Computed values

PBEsol run on F6PbPd in R-3, +2% biaxial strain in the (0001) plane (remark: doubtful: two programs disagree under PBEsol) finished: volume = 16.7 Å³ per atom
PBEsol run on Ti6AgAu in Pm-3 finished: volume = 16.1 Å³ per atom
r²SCAN run on GaIrMgTi in F-43m finished: volume = 14.9 Å³ per atom
r²SCAN+SOC run on Cu2S3Sc2Te in C2 finished: volume = 19.8 Å³ per atom